DFT results

Within r2SCAN+rVV10, orthorhombic SnO [Cmce] is found to have an a-axis length of 4.523 angstrom, a b-axis lattice constant of 5.148 angstrom, a lattice constant c of 12.11 angstrom, a density of 6.348 g/cm^3 and a mean NN distance of 2.142 angstrom. In the lab, SnO (P4/nmm) shows a density of 6.4465 g/cm³ (273 K, specific gravity, calcined at 300 C). Within PBEsol, orthorhombic MnFe2Pd4Pt5 [Pmm2] is found to have an a-axis length of 3.842 angstrom, a b-axis lattice constant of 3.851 angstrom, a lattice constant c of 11.56 angstrom, a density of 15.22 g/cm^3, a mean NN distance of 2.703 angstrom and a shortest Pd–neighbor distance in the first coordination shell of 2.702 angstrom. Within PBE+D3(BJ), trigonal In3GaTe2Se2 [P3m1] (-1% equibiaxial strain in (0001)) is found to have an a-axis length of 4.072 angstrom, a lattice constant c of 17.05 angstrom, a density of 5.610 g/cm^3, a mean NN distance of 2.692 angstrom, a shortest Ga–neighbor distance in the first coordination shell of 2.622 angstrom and a distance from gallium to the furthest atom in its first coordination sphere of 2.679 angstrom. TaW2MoS8 [Pmm2] was studied in r2SCAN+D3(BJ), where its a-axis length equals 3.211 angstrom, its b-axis lattice constant equals 12.25 angstrom, its lattice constant c equals 5.568 angstrom, its density equals 6.831 g/cm^3, its mean NN distance equals 2.410 angstrom and its shortest Ta–neighbor distance in the first coordination shell equals 2.432 angstrom.